DFT results

Crystal, Symmetry, System, Theory, Remark, Result
Ga1 Pt1 Sc1, Pnma, "structure optimized with r2SCAN, axes chosen so that c > a > b", HSE06, -, "product ρλ of resistivity and mean free path (constant mean free path, along a) 9.85 ×10⁻¹⁶ Ω m²; product ρλ of resistivity and mean free path (constant mean free path, along b) 14.4 ×10⁻¹⁶ Ω m²; product ρλ of resistivity and mean free path (constant mean free path, along c) 22.4 ×10⁻¹⁶ Ω m²; product ρλ of resistivity and mean free path (constant mean free path, from the conductivity's mean over directions) 13.9 ×10⁻¹⁶ Ω m²"
hydroxylated α-Al2O3(0001) surface with 15.3 bridging OH groups per nm², -, "band of the antisymmetric C-H stretch of CH3 bonded to N (the higher in wavenumber of 2 such; 2 modes per cell) at the reacting site after the step O-H* + SiMe2(NMe2)2 → O-SiMe2(NMe2)* + HNMe2, slab model with a cell area of 1.4 nm²", PBEsol, "not checked against measurements; the product may have lower forms; rough, from few k-points", "infrared intensity (per cell, summed over both in-plane directions) 13 km/mol"